Relaxed structures from a DFT study of these cases:
- a C dangling bond (backed by three C, a C on a Si site of the top layer) with added S near the interface of SiO2 on the polar faces of 4H-SiC (model 4)
- a C dangling bond (backed by three C, a C on a Si site of the top layer) near the interface of SiO2 on the polar faces of 4H-SiC (model 4)

They can include metastable forms and reference structures, such as a clean host or a free molecule. Learned potentials proposed many of the starting structures, and made any amorphous part.

A periodic cell (C92H7O62SSi118, charge +1, net moment 2 μB), relaxed in r2SCAN:
280
Lattice="11.0972 0 0 -0.4268 11.089 0 -0.2095 -0.4619 25.8273" pbc="T T T"
C 8.891 4.118 0.647
C 10.219 9.212 0.553
C 1.651 0.39 0.707
C 9.744 1.121 0.716
C 6.72 1.917 0.687
C 0.768 3.327 0.708
C 7.183 9.962 0.681
C 4.188 10.664 0.739
C 3.774 2.573 0.826
C 5.927 4.713 0.807
C 2.952 5.532 0.775
C -0.039 6.277 0.758
C 8.051 7.031 0.79
C 5.076 7.735 0.823
C 2.19 8.559 0.759
Si 6.32 0.153 1.254
Si 0.357 1.607 1.339
Si 8.457 2.371 1.297
Si 10.599 4.567 1.339
Si 1.684 6.787 1.299
Si 9.774 7.52 1.306
Si 0.808 9.746 1.307
Si 8.926 10.459 1.255
Si 3.353 0.84 1.371
Si 2.483 3.816 1.351
Si 7.634 5.304 1.37
Si 4.649 6.006 1.36
Si 6.775 8.238 1.38
Si 5.449 3.055 1.513
Si 3.847 8.972 1.511
C 6.355 0.128 3.195
C 0.369 1.597 3.231
C 8.477 2.348 3.212
C 10.608 4.556 3.235
C 1.667 6.789 3.216
C 9.77 7.523 3.216
C 0.801 9.723 3.212
C 8.918 10.46 3.181
C 3.36 0.845 3.263
C 5.482 3.058 3.348
C 2.495 3.811 3.252
C 7.63 5.293 3.261
C 4.661 6.016 3.262
C 6.781 8.256 3.265
C 3.815 8.985 3.346
Si 9.756 1.102 3.838
Si -0.047 6.289 3.844
Si 10.189 9.236 3.846
Si 7.208 9.984 3.845
Si 1.648 0.36 3.862
Si 6.786 1.832 3.882
Si 3.765 2.572 3.907
Si 0.789 3.322 3.865
Si 8.91 4.059 3.87
Si 5.931 4.796 3.908
Si 2.938 5.54 3.861
Si 8.068 7.023 3.871
Si 5.091 7.741 3.912
Si 2.081 8.496 3.88
Si 4.235 10.725 3.892
C 9.754 1.103 5.741
C 2.933 5.542 5.75
C -0.055 6.283 5.74
C 10.186 9.242 5.742
C 7.204 9.984 5.747
C 1.648 0.364 5.753
C 6.783 1.837 5.774
C 3.778 2.576 5.782
C 0.789 3.32 5.753
C 8.908 4.056 5.761
C 5.929 4.798 5.784
C 8.058 7.019 5.761
C 5.077 7.753 5.786
C 2.074 8.501 5.763
C 4.226 10.723 5.775
Si 8.058 0.609 6.402
Si 5.073 1.351 6.41
Si 2.068 2.093 6.391
Si 10.184 2.822 6.393
Si 7.208 3.562 6.407
Si 4.213 4.307 6.388
Si 1.222 5.046 6.372
Si 9.337 5.782 6.383
Si 6.352 6.522 6.407
Si 3.361 7.264 6.389
Si 0.366 8.007 6.383
Si 8.479 8.749 6.382
Si 5.503 9.486 6.404
Si 2.51 10.227 6.389
Si 10.609 10.965 6.379
C -0.061 -0.116 8.277
C 8.052 0.61 8.303
C 5.072 1.347 8.307
C 2.071 2.102 8.28
C 10.182 2.822 8.301
C 7.207 3.563 8.308
C 4.215 4.302 8.271
C 1.221 5.046 8.261
C 9.329 5.781 8.278
C 6.337 6.522 8.293
C 3.358 7.264 8.279
C 0.363 8.009 8.278
C 8.472 8.749 8.279
C 5.499 9.487 8.307
C 2.51 10.229 8.284
Si 1.652 0.38 8.889
Si 9.751 1.096 8.937
Si 6.777 1.843 8.94
Si 3.784 2.583 8.892
Si 0.79 3.334 8.913
Si 8.915 4.061 8.933
Si 5.915 4.793 8.908
Si 2.932 5.529 8.879
Si -0.059 6.272 8.885
Si 8.042 7.017 8.893
Si 5.06 7.762 8.919
Si 2.079 8.499 8.893
Si 10.178 9.252 8.894
Si 7.206 9.98 8.938
Si 4.213 10.711 8.935
C 1.656 0.392 10.765
C 9.742 1.092 10.846
C 6.776 1.843 10.845
C 3.787 2.576 10.771
C 0.787 3.341 10.816
C 8.918 4.065 10.841
C 5.907 4.787 10.797
C 2.935 5.515 10.751
C -0.055 6.271 10.761
C 8.034 7.015 10.764
C 5.055 7.764 10.815
C 2.077 8.494 10.772
C 10.181 9.257 10.775
C 7.205 9.982 10.844
C 4.211 10.704 10.851
Si 9.758 7.514 11.333
Si 3.36 0.877 11.415
Si 0.358 1.607 11.411
Si 5.468 3.062 11.433
Si 2.517 3.791 11.408
Si 7.61 5.29 11.418
Si 4.622 6.03 11.398
Si 1.662 6.749 11.359
Si 6.773 8.254 11.436
Si 0.805 9.752 11.36
Si 6.35 0.12 11.49
Si 8.481 2.347 11.493
Si 10.62 4.586 11.494
Si 3.756 8.971 11.479
Si 8.91 10.446 11.518
C 1.696 6.695 13.204
C 9.751 7.51 13.151
C 0.844 9.797 13.204
C 0.339 1.612 13.269
C 2.62 3.676 13.321
C 7.57 5.278 13.303
C 4.6 6.031 13.271
C 6.78 8.248 13.329
C 6.346 0.123 13.397
C 3.389 1.004 13.354
C 8.461 2.361 13.417
C 5.323 3.02 13.365
C 3.734 8.965 13.448
C 10.645 4.611 13.499
C 8.917 10.414 13.548
C 3.771 2.578 13.769
Si 8.101 7.019 13.831
Si 1.638 0.41 13.87
Si 5.822 4.793 13.901
Si 2.934 5.474 13.891
Si 0.001 6.48 13.947
Si 5.091 7.709 13.935
Si 1.901 8.425 13.938
Si 10.346 9.102 13.95
Si 9.767 1.105 14.007
Si 6.742 1.858 14.031
Si 0.834 3.285 13.966
Si 8.863 4.115 14.032
Si 4.195 10.725 13.979
Si 7.139 9.938 14.081
C 0.381 8.015 15.162
O 8.433 6.983 15.441
O 1.466 0.449 15.519
S 3.788 2.416 15.537
O 5.65 4.903 15.532
O 2.821 5.43 15.525
O 5.374 7.506 15.549
O 10.026 1.205 15.642
O 0.832 3.027 15.611
O 4.228 10.588 15.617
O 6.944 1.952 15.659
O 8.609 4.355 15.656
O 6.77 9.88 15.711
Si 0.432 1.539 16.189
H 0.381 8.073 16.244
Si 8.461 5.751 16.503
Si 5.612 6.216 16.519
Si 5.444 10.205 16.633
Si 2.9 5.518 17.143
Si 6.743 1.866 17.264
O 7.044 6.023 17.303
O 9.789 5.752 17.408
O 1.444 6.117 17.537
O 4.307 6.291 17.48
O 6.173 0.398 17.559
O 5.615 2.954 17.659
O 0.56 1.467 17.77
O 4.898 9.182 17.783
O 3.217 4.14 17.943
O 8.051 1.972 18.223
Si -0.023 6.224 18.25
O -0.35 7.78 18.582
Si 4.497 3.476 18.71
Si 0.249 0.89 19.247
O 10.507 10.398 19.159
Si 4.592 9.62 19.331
O 3.934 -0.273 19.453
O 3.794 2.274 19.474
O 0.057 5.248 19.557
Si -0.009 8.965 19.631
O 10.138 1.801 19.838
Si 8.516 1.971 19.797
O 5.373 4.367 19.753
O 1.594 9.013 19.763
O 5.966 10.03 20.014
O 1.608 0.961 20.12
Si 3.226 0.97 20.192
O 2.262 6.475 20.232
O 4.043 8.369 20.209
O 7.917 3.385 20.368
Si 2.539 8.027 20.633
O 7.982 0.768 20.756
Si 1.099 5.459 20.762
Si 6.452 3.894 20.886
O 8.258 9.271 20.936
O -0.508 8.497 21.101
Si 7.081 10.352 21.096
O 1.831 4.158 21.4
O 5.825 2.584 21.593
O 8.588 6.749 21.73
O 3.665 1.078 21.759
Si 9.162 8.261 21.801
O 6.569 5.124 21.921
O 0.407 6.177 22.037
O 2.153 8.215 22.212
Si 4.589 2.158 22.521
O 6.565 10.077 22.612
Si 7.513 6.11 22.769
O 3.808 3.512 22.948
Si 2.465 4.373 22.898
Si 1.4 7.023 23.035
O 2.627 5.953 23.305
O 6.652 7.38 23.389
O 9.191 8.566 23.408
Si 6.26 8.947 23.737
O 5.216 1.538 23.89
O 8.268 5.19 23.912
O 7.664 2.559 24.047
O 4.652 9.029 23.952
O 2.98 -0.343 24.141
O 1.003 1.432 24.106
O 10.134 3.256 24.093
O 1.492 3.924 24.084
O -0.009 10.058 24.073
O 0.338 7.465 24.179
Si 10.382 8.679 24.512
Si 8.668 3.735 24.581
Si 1.481 0.004 24.675
Si 0.486 2.847 24.686
Si 6.282 2.279 24.858
Si 3.476 9.627 24.871
O 7.048 9.473 25.058
O 5.749 3.839 25.218
O 2.46 8.33 25.2
H 9.539 0.67 25.443
H 2.779 5.08 25.511
H -0.253 5.798 25.49
H 7.802 6.569 25.527
H 3.63 2.123 25.559
H 4.809 7.278 25.558

A periodic cell (C92H7O62SSi118, charge +2, net moment 3 μB), relaxed in r2SCAN:
280
Lattice="11.0972 0 0 -0.4268 11.089 0 -0.2095 -0.4619 25.8273" pbc="T T T"
C 10.222 9.212 0.55
C 8.891 4.12 0.643
C 1.653 0.392 0.704
C 9.745 1.124 0.712
C 6.72 1.92 0.685
C 0.768 3.328 0.705
C 7.185 9.962 0.668
C 4.19 10.666 0.736
C 3.774 2.575 0.822
C 5.928 4.712 0.799
C 2.954 5.533 0.771
C -0.039 6.277 0.754
C 8.052 7.033 0.784
C 5.076 7.735 0.82
C 2.194 8.56 0.75
Si 6.32 0.16 1.252
Si 0.356 1.61 1.338
Si 8.456 2.375 1.294
Si 2.479 3.818 1.349
Si 10.597 4.569 1.337
Si 1.682 6.79 1.297
Si 9.775 7.524 1.304
Si 0.805 9.752 1.306
Si 8.928 10.463 1.252
Si 3.352 0.844 1.37
Si 7.635 5.308 1.368
Si 4.647 6.01 1.36
Si 6.774 8.242 1.377
Si 5.447 3.056 1.512
Si 3.849 8.979 1.511
C 6.358 0.129 3.191
C 0.37 1.597 3.23
C 8.478 2.349 3.209
C 10.609 4.557 3.232
C 1.668 6.791 3.212
C 9.771 7.523 3.213
C 0.802 9.724 3.209
C 8.919 10.461 3.178
C 3.362 0.846 3.261
C 5.483 3.059 3.345
C 2.496 3.812 3.25
C 7.63 5.294 3.258
C 4.662 6.017 3.26
C 6.783 8.258 3.261
C 3.817 8.986 3.344
Si 9.759 1.102 3.84
Si -0.045 6.287 3.846
Si 10.192 9.235 3.847
Si 7.212 9.983 3.848
Si 1.651 0.36 3.864
Si 6.79 1.831 3.883
Si 3.767 2.571 3.909
Si 0.791 3.322 3.867
Si 8.912 4.058 3.871
Si 5.934 4.795 3.91
Si 2.94 5.538 3.862
Si 8.07 7.021 3.872
Si 5.095 7.739 3.913
Si 2.084 8.495 3.882
Si 4.238 10.725 3.893
C 9.755 1.104 5.741
C 2.933 5.543 5.749
C -0.054 6.284 5.739
C 10.187 9.243 5.74
C 7.205 9.986 5.747
C 1.65 0.365 5.753
C 6.784 1.838 5.772
C 3.779 2.578 5.782
C 0.789 3.321 5.753
C 8.909 4.057 5.759
C 5.929 4.8 5.784
C 8.059 7.021 5.76
C 5.079 7.755 5.785
C 2.076 8.502 5.763
C 4.228 10.724 5.774
Si 8.06 0.609 6.404
Si 5.076 1.351 6.412
Si 2.07 2.093 6.393
Si 10.186 2.823 6.396
Si 7.21 3.562 6.41
Si 4.215 4.307 6.39
Si 1.224 5.046 6.375
Si 9.339 5.782 6.385
Si 6.354 6.522 6.41
Si 3.363 7.265 6.392
Si 0.368 8.007 6.386
Si 8.482 8.749 6.385
Si 5.506 9.487 6.406
Si 2.513 10.227 6.391
Si 10.611 10.966 6.382
C -0.059 -0.116 8.278
C 8.054 0.611 8.303
C 5.074 1.347 8.308
C 2.072 2.103 8.281
C 10.184 2.823 8.302
C 7.208 3.564 8.308
C 4.216 4.303 8.271
C 1.223 5.047 8.262
C 9.33 5.782 8.278
C 6.338 6.523 8.294
C 3.36 7.265 8.28
C 0.364 8.01 8.28
C 8.474 8.749 8.28
C 5.5 9.488 8.308
C 2.511 10.23 8.284
Si 1.654 0.381 8.891
Si 9.752 1.098 8.939
Si 6.779 1.844 8.941
Si 3.785 2.584 8.892
Si 0.791 3.336 8.915
Si 8.916 4.062 8.936
Si 5.916 4.794 8.911
Si 2.933 5.531 8.881
Si -0.058 6.273 8.889
Si 8.044 7.018 8.896
Si 5.061 7.763 8.923
Si 2.081 8.5 8.896
Si 10.179 9.252 8.898
Si 7.208 9.981 8.94
Si 4.214 10.712 8.937
C 1.657 0.392 10.768
C 9.743 1.093 10.847
C 6.777 1.845 10.845
C 3.788 2.576 10.771
C 0.789 3.342 10.817
C 8.92 4.066 10.843
C 5.908 4.787 10.8
C 2.936 5.516 10.752
C -0.053 6.271 10.764
C 8.035 7.015 10.765
C 5.056 7.766 10.818
C 2.08 8.494 10.775
C 10.182 9.257 10.777
C 7.208 9.982 10.844
C 4.212 10.705 10.854
Si 9.759 7.514 11.337
Si 3.361 0.878 11.412
Si 0.359 1.608 11.412
Si 5.469 3.062 11.431
Si 2.518 3.794 11.401
Si 7.612 5.291 11.422
Si 4.623 6.032 11.4
Si 1.662 6.751 11.362
Si 6.775 8.254 11.438
Si 0.806 9.751 11.363
Si 6.354 0.12 11.488
Si 8.483 2.348 11.494
Si 10.621 4.587 11.498
Si 3.758 8.972 11.486
Si 8.912 10.447 11.522
C 1.696 6.697 13.208
C 9.752 7.509 13.155
C 0.844 9.795 13.205
C 0.341 1.612 13.271
C 2.618 3.682 13.316
C 7.571 5.278 13.306
C 4.601 6.034 13.273
C 6.782 8.247 13.33
C 6.35 0.122 13.391
C 3.389 1.005 13.361
C 8.462 2.361 13.418
C 5.324 3.022 13.37
C 10.647 4.609 13.509
C 3.736 8.97 13.461
C 8.92 10.416 13.553
C 3.767 2.59 13.756
Si 8.102 7.019 13.837
Si 1.633 0.404 13.872
Si 5.825 4.798 13.906
Si 2.935 5.482 13.89
Si 5.095 7.71 13.941
Si 1.901 8.427 13.947
Si 9.77 1.109 14.01
Si 6.747 1.853 14.027
Si 0.837 3.283 13.964
Si 8.861 4.115 14.038
Si 0.001 6.481 13.955
Si 10.346 9.101 13.955
Si 4.203 10.729 13.982
Si 7.141 9.936 14.08
C 0.382 8.016 15.168
O 8.432 6.977 15.446
O 1.465 0.432 15.521
S 3.752 2.455 15.52
O 5.644 4.897 15.535
O 2.82 5.408 15.523
O 10.034 1.23 15.643
O 0.894 3.008 15.61
O 5.374 7.5 15.553
O 4.241 10.65 15.624
O 6.914 1.944 15.655
O 8.6 4.348 15.658
O 6.763 9.872 15.705
Si 0.444 1.53 16.197
H 0.38 8.075 16.249
Si 8.457 5.745 16.509
Si 5.608 6.211 16.526
Si 5.449 10.211 16.638
Si 2.893 5.513 17.144
Si 6.746 1.862 17.268
O 7.04 6.015 17.307
O 9.787 5.74 17.407
O 1.437 6.108 17.532
O 4.299 6.286 17.481
O 6.217 0.383 17.577
O 5.574 2.914 17.637
O 0.57 1.463 17.775
O 4.877 9.187 17.77
O 3.213 4.122 17.92
O 8.049 2.011 18.219
Si -0.028 6.217 18.252
O -0.356 7.772 18.579
Si 4.486 3.461 18.709
O 10.5 10.392 19.151
Si 0.246 0.881 19.251
Si 4.585 9.614 19.327
O 3.938 -0.269 19.457
O 3.77 2.28 19.488
O 0.052 5.237 19.556
Si -0.013 8.96 19.626
O 5.383 4.352 19.73
O 10.134 1.796 19.834
Si 8.515 1.978 19.795
O 1.59 9.01 19.753
O 5.967 10.005 20.005
O 1.6 0.946 20.131
Si 3.218 0.964 20.201
O 2.253 6.469 20.229
O 4.036 8.361 20.2
O 7.922 3.388 20.381
Si 2.531 8.023 20.625
O 7.965 0.769 20.735
Si 1.092 5.451 20.762
Si 6.451 3.893 20.882
O 8.264 9.28 20.936
O -0.507 8.49 21.098
Si 7.077 10.35 21.084
O 1.829 4.154 21.402
O 5.819 2.586 21.59
O 8.58 6.751 21.723
O 3.659 1.074 21.766
Si 9.161 8.261 21.795
O 6.556 5.128 21.914
O 0.4 6.169 22.038
O 2.147 8.213 22.205
Si 4.584 2.158 22.519
O 6.56 10.078 22.603
Si 7.505 6.112 22.759
Si 2.465 4.374 22.898
O 3.808 3.512 22.953
Si 1.397 7.02 23.026
O 2.626 5.955 23.304
O 6.65 7.38 23.391
O 9.189 8.561 23.406
Si 6.259 8.948 23.726
O 5.213 1.538 23.89
O 8.26 5.191 23.907
O 7.664 2.558 24.046
O 4.652 9.027 23.954
O 2.979 -0.341 24.139
O 0.999 1.433 24.104
O 10.134 3.262 24.09
O 1.497 3.926 24.09
O -0.011 10.058 24.071
O 0.343 7.464 24.179
Si 10.384 8.676 24.502
Si 8.666 3.739 24.57
Si 1.479 0.006 24.667
Si 0.485 2.85 24.68
Si 6.282 2.279 24.851
Si 3.477 9.63 24.865
O 7.045 9.481 25.053
O 5.753 3.842 25.218
O 2.457 8.335 25.202
H 9.541 0.672 25.439
H 2.781 5.081 25.508
H -0.251 5.798 25.486
H 7.805 6.568 25.521
H 3.631 2.124 25.555
H 4.808 7.279 25.554

A periodic cell (C92H7O62SSi118, charge -1), relaxed in r2SCAN:
280
Lattice="11.0972 0 0 -0.4268 11.089 0 -0.2095 -0.4619 25.8273" pbc="T T T"
C 8.892 4.111 0.648
C 10.217 9.207 0.551
C 1.651 0.385 0.705
C 9.742 1.115 0.715
C 6.718 1.911 0.683
C 0.769 3.322 0.705
C 7.182 9.956 0.693
C 4.186 10.658 0.737
C 3.774 2.567 0.824
C 5.926 4.709 0.807
C 2.951 5.526 0.773
C -0.04 6.271 0.756
C 8.049 7.026 0.79
C 5.076 7.729 0.823
C 2.188 8.553 0.76
Si 6.32 0.146 1.257
Si 0.356 1.601 1.34
Si 8.455 2.364 1.298
Si 10.6 4.561 1.34
Si 1.684 6.78 1.301
Si 9.773 7.513 1.307
Si 0.809 9.739 1.307
Si 8.925 10.452 1.26
Si 3.354 0.834 1.372
Si 2.484 3.81 1.353
Si 7.633 5.297 1.371
Si 4.648 6 1.36
Si 6.774 8.231 1.386
Si 5.45 3.05 1.512
Si 3.846 8.964 1.511
C 6.352 0.123 3.193
C 0.367 1.593 3.228
C 8.473 2.343 3.208
C 2.494 3.807 3.25
C 10.606 4.551 3.232
C 1.665 6.784 3.214
C 9.768 7.518 3.213
C 0.798 9.719 3.209
C 8.916 10.456 3.181
C 3.358 0.84 3.26
C 5.48 3.054 3.344
C 7.628 5.288 3.259
C 4.659 6.012 3.26
C 6.778 8.25 3.266
C 3.813 8.98 3.343
Si 9.753 1.099 3.84
Si -0.05 6.285 3.845
Si 10.187 9.233 3.848
Si 7.205 9.981 3.847
Si 1.645 0.357 3.863
Si 6.782 1.828 3.885
Si 3.762 2.568 3.908
Si 0.786 3.319 3.867
Si 8.906 4.056 3.872
Si 5.928 4.793 3.909
Si 2.934 5.536 3.862
Si 8.065 7.019 3.873
Si 5.087 7.737 3.914
Si 2.078 8.492 3.88
Si 4.232 10.721 3.893
C 1.645 0.36 5.748
C 9.751 1.1 5.735
C 0.786 3.316 5.748
C 2.93 5.538 5.745
C -0.058 6.279 5.735
C 10.182 9.238 5.736
C 7.201 9.981 5.742
C 6.78 1.833 5.769
C 3.775 2.572 5.777
C 8.905 4.051 5.756
C 5.926 4.794 5.779
C 8.056 7.016 5.756
C 5.074 7.749 5.781
C 2.072 8.497 5.758
C 4.224 10.719 5.77
Si 8.055 0.605 6.404
Si 5.07 1.347 6.414
Si 2.066 2.09 6.394
Si 10.181 2.82 6.396
Si 7.205 3.558 6.41
Si 4.21 4.303 6.391
Si 1.219 5.043 6.374
Si 9.333 5.779 6.385
Si 6.348 6.519 6.407
Si 3.357 7.261 6.391
Si 0.362 8.004 6.383
Si 8.475 8.746 6.383
Si 5.5 9.483 6.405
Si 2.507 10.224 6.39
Si 10.605 10.963 6.379
C -0.067 -0.119 8.266
C 8.049 0.607 8.297
C 5.069 1.344 8.302
C 2.068 2.1 8.273
C 10.18 2.819 8.295
C 7.203 3.559 8.302
C 4.212 4.298 8.265
C 1.218 5.043 8.255
C 9.325 5.778 8.272
C 6.334 6.52 8.285
C 3.355 7.26 8.272
C 0.358 8.006 8.27
C 8.467 8.747 8.274
C 5.496 9.483 8.299
C 2.506 10.226 8.275
Si 1.647 0.377 8.888
Si 9.747 1.094 8.941
Si 6.773 1.838 8.947
Si 3.781 2.58 8.905
Si 0.788 3.331 8.919
Si 8.912 4.056 8.936
Si 5.912 4.791 8.912
Si 2.93 5.524 8.885
Si -0.062 6.268 8.885
Si 8.037 7.015 8.893
Si 5.057 7.758 8.921
Si 2.076 8.496 8.891
Si 10.173 9.251 8.893
Si 7.2 9.979 8.943
Si 4.211 10.707 8.94
C 1.646 0.389 10.745
C 2.933 5.51 10.745
C 9.736 1.092 10.841
C 6.771 1.84 10.836
C 3.782 2.573 10.77
C 0.784 3.339 10.807
C 8.914 4.063 10.832
C 5.904 4.788 10.785
C -0.059 6.268 10.751
C 8.028 7.016 10.757
C 5.051 7.761 10.808
C 2.072 8.491 10.758
C 10.174 9.257 10.765
C 7.197 9.985 10.844
C 4.208 10.7 10.835
Si 9.755 7.513 11.326
Si 3.352 0.867 11.425
Si 0.356 1.606 11.414
Si 5.466 3.061 11.449
Si 2.514 3.785 11.433
Si 7.605 5.287 11.416
Si 4.618 6.024 11.403
Si 1.661 6.745 11.354
Si 6.766 8.256 11.437
Si 0.801 9.754 11.352
Si 6.337 0.125 11.505
Si 8.47 2.346 11.499
Si 10.619 4.581 11.495
Si 3.75 8.973 11.476
Si 8.904 10.448 11.521
C 9.747 7.514 13.14
C 1.695 6.69 13.191
C 0.838 9.798 13.186
C 3.38 1.007 13.323
C 0.334 1.613 13.264
C 2.618 3.666 13.336
C 7.569 5.281 13.291
C 4.597 6.03 13.273
C 6.771 8.255 13.327
C 6.328 0.131 13.417
C 8.446 2.364 13.414
C 5.312 3.019 13.351
C 3.724 8.969 13.421
C 10.642 4.611 13.484
C 8.91 10.418 13.539
C 3.78 2.534 13.833
Si 8.094 7.022 13.816
Si 1.65 0.418 13.872
Si 5.813 4.776 13.901
Si 2.931 5.453 13.895
Si -0.001 6.479 13.928
Si 5.075 7.718 13.931
Si 1.9 8.425 13.914
Si 10.347 9.11 13.937
Si 9.757 1.115 14.007
Si 0.844 3.284 13.97
Si 8.861 4.118 14.023
Si 4.159 10.747 14.003
Si 6.702 1.88 14.067
Si 7.13 9.952 14.086
C 0.38 8.016 15.144
O 8.433 7.006 15.427
O 1.372 0.373 15.5
O 5.748 4.969 15.522
O 2.81 5.515 15.525
O 10 1.202 15.641
S 3.854 2.388 15.598
O 0.751 3.036 15.606
O 5.363 7.548 15.551
O 4.203 10.405 15.611
O 7.055 1.972 15.676
O 8.632 4.386 15.65
O 6.794 9.905 15.727
Si 0.425 1.531 16.163
H 0.391 8.077 16.225
Si 8.47 5.779 16.492
Si 5.644 6.254 16.509
Si 5.437 10.192 16.623
Si 2.927 5.518 17.134
Si 6.729 1.873 17.252
O 7.074 6.085 17.32
O 9.804 5.788 17.399
O 6.076 0.431 17.515
O 4.341 6.288 17.475
O 1.474 6.147 17.552
O 0.541 1.462 17.753
O 5.748 3.044 17.762
O 4.971 9.173 17.825
O 3.206 4.196 18.033
O 8.048 1.859 18.238
Si 0.001 6.247 18.23
O -0.335 7.799 18.594
Si 4.52 3.507 18.7
Si 0.255 0.914 19.23
O 10.515 10.416 19.189
Si 4.606 9.646 19.338
O 3.909 -0.284 19.437
O 3.856 2.266 19.451
O 0.072 5.275 19.55
Si 0 8.98 19.642
O 10.149 1.823 19.842
Si 8.521 1.953 19.79
O 5.328 4.4 19.816
O 1.6 9.023 19.796
O 1.62 1.001 20.1
O 5.939 10.129 20.061
Si 3.238 0.988 20.156
O 4.066 8.4 20.241
O 7.902 3.374 20.337
O 2.294 6.492 20.254
Si 2.561 8.044 20.65
Si 1.118 5.475 20.747
O 8.046 0.772 20.819
Si 6.447 3.892 20.879
O 8.218 9.237 20.935
O 10.581 8.517 21.111
Si 7.089 10.371 21.122
O 1.834 4.167 21.394
O 5.844 2.579 21.609
O 3.668 1.083 21.736
O 8.607 6.738 21.745
Si 9.156 8.26 21.801
O 6.594 5.105 21.937
O 0.42 6.188 22.028
O 2.167 8.222 22.233
Si 4.59 2.154 22.508
O 6.584 10.081 22.64
Si 7.527 6.1 22.776
O 3.806 3.507 22.944
Si 2.464 4.371 22.892
Si 1.405 7.026 23.036
O 2.627 5.949 23.313
O 6.66 7.372 23.39
O 9.186 8.573 23.409
Si 6.268 8.939 23.747
O 5.208 1.535 23.887
O 8.283 5.186 23.926
O 7.661 2.555 24.049
O 4.658 9.023 23.955
O 2.982 -0.351 24.139
O 1.008 1.425 24.106
O 10.132 3.24 24.094
O 1.486 3.917 24.073
O -0.007 10.053 24.073
O 0.333 7.462 24.176
Si 10.379 8.677 24.513
Si 8.669 3.725 24.588
Si 1.485 -0.003 24.677
Si 0.487 2.84 24.686
Si 6.277 2.274 24.856
Si 3.478 9.618 24.872
O 7.056 9.454 25.069
O 5.745 3.834 25.215
O 2.46 8.323 25.197
H 9.536 0.662 25.442
H 2.778 5.074 25.51
H -0.255 5.793 25.489
H 7.797 6.567 25.528
H 3.63 2.118 25.558
H 4.811 7.273 25.558
